Simulation summary

At the DFT (LDA) level, C2 Cr1 La1 in Amm2, #38 (at 8 GPa) shows a density of states within about 0.2 eV of the Fermi level of 0.579 states/eV per atom, a mean Fermi velocity of 1.739 10⁵ m/s, a spin polarisation near the Fermi level of -3.73 %, a largest spin moment on one atom of 0.886 μB, a magnetocrystalline anisotropy (positive for an easy axis) of -0.023 meV/atom and a magnetocrystalline anisotropy per volume (positive for an easy axis) of -0.279 MJ/m³.
According to hybrid DFT (HSE06), Cu4 Sc3 in I4/mmm, #139 (+1.6% biaxial strain in the (001) plane, other dimensions held) has a density of states within about 0.2 eV of the Fermi level of 0.388 states/eV per atom, a spin polarisation near the Fermi level of 17.69 %, a largest spin moment on one atom of 0.317 μB, an energy relative to the unstrained cell of 5.009 meV/atom and a mean in-plane stress, positive in tension of 2.850 GPa.
At the DFT-PBEsol level, W3CoNi4 in P4/mmm (on the lattice of Fe3CoNi4) shows a density of states within about 0.2 eV of the Fermi level of 0.998 states/eV per atom, a spin polarisation near the Fermi level of -37.08 %, a largest spin moment on one atom of 1.400 μB and an orbital moment of the most magnetic element of 0.064 μB.
According to hybrid DFT (HSE06), Sr2PtHg in R3m has a density of states within about 0.2 eV of the Fermi level of 0.508 states/eV per atom.
According to WC, Mg1 Pt1 Rh1 Sc1 in F-43m, #216 has a density of states within about 0.2 eV of the Fermi level of 0.472 states/eV per atom and a mean Fermi velocity of 4.107 10⁵ m/s.
According to DFT-PBEsol, RuB in P-6m2 (at 6 GPa) has a density of states within about 0.2 eV of the Fermi level of 0.261 states/eV per atom and a mean Fermi velocity of 6.887 10⁵ m/s.
According to DFT-PBEsol, MnCo4Ga3 in Pmmm (+2.4% biaxial strain in the (100) plane) has a density of states within about 0.2 eV of the Fermi level of 0.536 states/eV per atom, a spin polarisation near the Fermi level of 44.18 %, a largest spin moment on one atom of 2.812 μB and a mean in-plane stress, positive in tension of 5.072 GPa.
At the vdW-DF3-opt1 level, Pt1 Se6 Sn1 Ti1 in P3m1, #156 (+1% uniaxial strain along [1-100]) shows a density of states within about 0.2 eV of the Fermi level of 0.220 states/eV per atom.
At the DFT-PBEsol level, IrNiPd4 in Amm2 (-0.75% biaxial strain in the (001) plane) shows a density of states within about 0.2 eV of the Fermi level of 1.879 states/eV per atom, a spin polarisation near the Fermi level of -35.02 %, a largest spin moment on one atom of 0.879 μB, an energy relative to the unstrained cell of 1.786 meV/atom and a mean in-plane stress, positive in tension of -2.645 GPa.
According to PBEsol+SOC, FeSe in P63/mmc (remark: not the ground state) has a density of states within about 0.2 eV of the Fermi level of 1.242 states/eV per atom, a largest spin moment on one atom of 2.315 μB and a largest orbital moment on one atom, in size of 0.085 μB.
According to DFT (LDA), sulphur in P41212, #92 (at 4 GPa) (remark: doubtful) has a density of states within about 0.2 eV of the Fermi level of 0.472 states/eV per atom.
At the DFT-PBEsol level, ScTiCu4Ga2 in P4/mmm shows a density of states within about 0.2 eV of the Fermi level of 0.635 states/eV per atom, a spin polarisation near the Fermi level of 26.13 % and a largest spin moment on one atom of 0.300 μB.
According to AM05, Ru3Ni2Al5 in P2/m (+1.5% biaxial strain in the (001) plane) has a density of states within about 0.2 eV of the Fermi level of 0.253 states/eV per atom.
At the DFT (r2SCAN) level, Cu2 Dy1 Si2 in I4/mmm, #139 (remark: doubtful: the cells may be in different spin or electronic states, so their differences needn't come from the stated change) shows a density of states within about 0.2 eV of the Fermi level of 0.517 states/eV per atom and a spin polarisation near the Fermi level of -52.92 %.
At the DFT (r2SCAN) level, HfZrCo2Pt2Zn2 in P-4m2 shows a density of states within about 0.2 eV of the Fermi level of 0.292 states/eV per atom, a spin polarisation near the Fermi level of 76.91 % and a largest spin moment on one atom of 1.379 μB.
At the TM level, Pt2ZnGe2 in P-3m1 (remark: doubtful: the cell isn't fully relaxed) shows a density of states within about 0.2 eV of the Fermi level of 0.411 states/eV per atom.
At the DFT (r2SCAN) level, Al2 Cr1 in P6/mmm, #191 shows a density of states within about 0.2 eV of the Fermi level of 0.605 states/eV per atom.
At the optB88-vdW level, Cs1 Fe2 P2 in I4/mmm, #139 shows a density of states within about 0.2 eV of the Fermi level of 0.756 states/eV per atom.
At the DFT (r2SCAN) level, Cu2 Ge1 Se2 Te1 in Imm2, #44 shows a density of states within about 0.2 eV of the Fermi level of 0.049 states/eV per atom.
At the DFT-PBEsol level, Na3CrO4 in I-42m shows a density of states within about 0.2 eV of the Fermi level of 0.581 states/eV per atom, a spin polarisation near the Fermi level of 100 % and a largest spin moment on one atom of 0.890 μB.
At the GAM level, Cu1 Ga2 Hf1 in Cmcm, #63 shows a density of states within about 0.2 eV of the Fermi level of 0.527 states/eV per atom.
At the DFT (LDA) level, Al1 Au1 Nb2 in I4/mmm, #139 shows a density of states within about 0.2 eV of the Fermi level of 0.730 states/eV per atom and a mean Fermi velocity of 4.075 10⁵ m/s.
At the DFT-PBEsol level, Pd1 Pt4 in C2/m, #12 (at 4 GPa) shows a density of states within about 0.2 eV of the Fermi level of 1.795 states/eV per atom.
According to DFT (LDA), Cu1 F6 Mo1 in R-3, #148 has a density of states within about 0.2 eV of the Fermi level of 0.773 states/eV per atom, a spin polarisation near the Fermi level of 99.92 % and a largest spin moment on one atom of 0.918 μB.
According to DFT-PBEsol, CeZnIn in P63/mmc (+2.25% biaxial strain in the (11-20) plane) (remark: doubtful) has a density of states within about 0.2 eV of the Fermi level of 2.415 states/eV per atom.
According to WC, Au4 Ca1 Sn1 in F-43m, #216 has a density of states within about 0.2 eV of the Fermi level of 0.258 states/eV per atom.
According to OFR2, Al2 Co3 in P4/mmm, #123 has a density of states within about 0.2 eV of the Fermi level of 0.588 states/eV per atom, a spin polarisation near the Fermi level of -22.01 % and a largest spin moment on one atom of 1.875 μB.
According to DFT-PBEsol, Al2 As1 Ga1 P2 in I4mm, #107 (+1% biaxial strain in the (110) plane) has a density of states within about 0.2 eV of the Fermi level of 0.432 states/eV per atom, an energy relative to the unstrained cell of 2.158 meV/atom and a mean in-plane stress, positive in tension of 2.035 GPa.
At the BEEF-vdW level, Al3 Co2 Ni3 in Amm2, #38 (at 10 GPa) shows a density of states within about 0.2 eV of the Fermi level of 0.648 states/eV per atom, a spin polarisation near the Fermi level of -52.60 % and a largest spin moment on one atom of 0.829 μB.
At the DFT (r2SCAN) level, Zr2PdNi3In2 in P-4m2 shows a density of states within about 0.2 eV of the Fermi level of 0.716 states/eV per atom, a shear modulus (Hill average) of 50.87 GPa, a Young's modulus (Hill average) of 137.3 GPa, an elastic constant C11 of 230.1 GPa, an elastic constant C12 of 95.00 GPa and an elastic constant C13 of 130.7 GPa.
According to DFT-PBEsol, Ti3In5 in Cmmm has a density of states within about 0.2 eV of the Fermi level of 0.653 states/eV per atom, a shear modulus (Hill average) of 51.63 GPa, a Young's modulus (Hill average) of 131.2 GPa, a Poisson's ratio (Hill average) of 0.271, a longitudinal speed of sound in a polycrystal of 4.627 km/s and a transverse speed of sound in a polycrystal of 2.593 km/s.
At the BEEF-vdW level, Zr4NiGaN2 in P-6m2 (on the lattice of Ti4NiGaN2) shows a density of states within about 0.2 eV of the Fermi level of 0.571 states/eV per atom.